Relaxed structures from a DFT study of the aqueous cleavage of the Ga-N bond of GaCl2(H2O)-NHGa(OH)2(H2O) (a cluster model of GaN) by HF2⁻; 3 further explicit waters

They can include metastable forms and fragments. Learned potentials proposed many of the starting structures.

The reactants' complex (2 Cl, 2 F, 2 Ga, 14 H, 1 N and 7 O atoms, charge -1, singlet), relaxed in B3LYP-D4 in a continuum of water:
28
pbc="F F F"
O 1.571 -0.295 0.23
Ga 0.678 -0.28 -1.465
O 1.77 0.69 -2.59
O 1.603 3.132 -1.174
N -0.953 0.808 -1.349
Ga -2.009 1.011 0.283
O -0.942 1.28 1.788
Cl -3.282 -0.778 0.584
Cl -3.302 2.795 0.035
F -0.757 -0.381 3.435
F 1.434 1.952 1.248
O 0.205 -2.001 -1.906
O 0.687 -2.023 1.931
O -1.032 -3.232 0.163
H 1.572 0.631 0.683
H 2.669 0.33 -2.633
H 1.743 2.345 -1.743
H 1.536 2.753 -0.266
H -1.593 0.484 -2.085
H -0.005 1.606 1.581
H -0.866 0.448 2.608
H -0.671 1.754 -1.636
H 0.961 -2.523 -2.216
H -0.592 -2.825 -0.63
H 1.231 -0.98 0.911
H 0.042 -2.527 1.375
H 0.133 -1.482 2.548
H -1.83 -2.69 0.291

The products' complex (2 Cl, 2 F, 2 Ga, 14 H, 1 N and 7 O atoms, charge -1, singlet), relaxed in B3LYP-D4 in a continuum of water:
28
pbc="F F F"
O 1.573 -0.297 0.261
Ga 0.881 -0.283 -1.519
O 2.003 0.766 -2.531
O 2.004 3.116 -0.956
N -0.835 0.684 -1.51
Ga -2.164 0.744 2.067
O -1.165 1.85 1.015
Cl -3.348 -0.65 0.787
Cl -3.537 1.823 3.43
F -1.104 -0.309 3.143
F 1.451 1.862 1.369
O 0.488 -2.008 -2.019
O 0.493 -2.067 1.832
O -1.149 -3.078 -0.122
H 1.541 0.629 0.761
H 2.9 0.403 -2.585
H 2.064 2.344 -1.561
H 1.81 2.71 -0.079
H -1.627 0.053 -1.67
H -0.996 1.164 -0.59
H -0.204 1.878 1.257
H -0.861 1.396 -2.246
H 1.279 -2.56 -2.115
H -0.592 -2.716 -0.86
H 1.175 -0.998 0.879
H -0.091 -1.499 2.38
H -0.119 -2.52 1.199
H -1.872 -2.437 -0.017

An intermediate (2 Cl, 2 F, 2 Ga, 14 H, 1 N and 7 O atoms, charge -1, singlet), relaxed in B3LYP-D4 in a continuum of water:
28
pbc="F F F"
O 1.137 0.531 0.949
Ga -0.388 -0.633 1.164
O 0.324 -2.244 1.726
O -1.56 0.218 2.304
N -1.26 -0.916 -0.548
Ga -0.979 0.263 -2.148
O 0.439 3.001 0.489
Cl 0.302 2.114 -2.609
Cl -2.195 -0.43 -3.923
F -2.364 1.402 -1.439
F 0.552 -0.848 -2.564
O 2.576 -0.504 -0.92
O -2.189 2.523 0.963
O 2.602 -2.897 0.429
H 0.907 1.507 0.784
H 0.512 -2.246 2.677
H -1.173 0.371 3.18
H 2.68 -1.399 -0.511
H -1.022 -1.866 -0.85
H 0.452 2.977 -0.487
H -0.53 2.935 0.71
H -2.269 -0.921 -0.368
H 1.867 -0.629 -1.603
H 1.757 0.205 0.203
H -2.03 1.731 1.532
H -2.317 2.137 0.062
H 1.753 -2.711 0.914
H 2.417 -3.674 -0.119

An intermediate (2 Cl, 2 F, 2 Ga, 14 H, 1 N and 7 O atoms, charge -1, singlet), relaxed in B3LYP-D4 in a continuum of water:
28
pbc="F F F"
O 1.674 -0.843 0.224
Ga 0.563 -0.414 -1.27
O 1.462 0.866 -2.251
O 0.67 3.244 -1.217
N -1.133 0.424 -0.777
Ga -1.548 0.838 1.117
O 0.085 2.11 1.166
Cl -3.253 -0.857 1.134
Cl -2.938 2.56 1.475
F -0.756 0.036 2.587
F 2.347 1.041 1.556
O 0.094 -2.024 -2.044
O 0.353 -2.363 1.908
O -1.386 -3.234 -0.053
H 2.006 -0.014 0.809
H 2.412 0.69 -2.327
H 1.057 2.431 -1.639
H 1.4 3.878 -1.158
H -1.896 -0.149 -1.148
H 0.246 2.61 0.321
H 0.976 1.678 1.378
H -1.176 1.312 -1.289
H 0.864 -2.563 -2.28
H -0.89 -2.846 -0.816
H 1.232 -1.485 0.866
H -0.131 -1.592 2.274
H -0.28 -2.776 1.27
H -2.052 -2.558 0.183

The products' complex (2 Cl, 2 F, 2 Ga, 14 H, 1 N and 7 O atoms, charge -1, singlet), relaxed in B3LYP-D4 in a continuum of water:
28
pbc="F F F"
O -1.723 1.342 0.047
Ga 1.833 -0.084 -0.237
O 3.661 -0.233 -0.513
O 1.638 -1.381 -1.927
N 0.75 1.227 -1.291
Ga -1.789 1.062 1.883
O -0.142 2.43 1.92
Cl -3.492 -0.599 1.725
Cl -2.894 2.473 3.238
F -0.65 -0.09 2.786
F 2.007 1.266 1.167
O 0.877 -1.293 0.801
O -0.921 -1.537 -2.608
O -1.415 -2.323 -0.101
H 0.718 1.989 1.645
H 4.13 0.288 0.155
H 0.692 -1.508 -2.239
H 1.991 -2.27 -1.766
H -0.192 1.309 -0.845
H 1.181 2.155 -1.274
H 0.018 2.792 2.805
H 0.616 0.967 -2.271
H 0.504 -0.853 1.59
H -0.545 -1.955 0.232
H -2.356 0.759 -0.398
H -1.159 -2.247 -3.224
H -1.245 -1.841 -1.715
H -2.096 -1.845 0.412

The products' complex (2 Cl, 2 F, 2 Ga, 14 H, 1 N and 7 O atoms, charge -1, singlet), relaxed in B3LYP-D4 in a continuum of water:
28
pbc="F F F"
O -0.467 -2.922 -1.698
Ga 1.21 0.277 -0.117
O 2.539 -0.426 -1.208
O -0.121 -0.266 -1.712
N 0.507 2.149 -0.411
Ga -3.087 0.676 0.385
O -2.428 -1.002 0.736
Cl -5.26 0.767 -0.004
Cl -2.453 2.032 2.004
F -2.274 1.292 -1.163
F 2.481 0.983 1.172
O 0.321 -0.765 1.135
O 1.449 3.08 2.405
O 0.889 -3.32 0.635
H 0.061 -3.174 -0.896
H 3.397 -0.301 -0.78
H -1.004 0.15 -1.621
H -0.271 -1.252 -1.748
H 1.05 2.633 -1.132
H -0.475 2.16 -0.709
H -2.581 -1.611 -0.004
H 0.588 2.702 0.453
H -0.643 -0.841 0.95
H 1.844 -3.407 0.497
H -0.031 -3.365 -2.442
H 1.928 2.301 2.03
H 2.084 3.809 2.363
H 0.747 -2.358 0.881
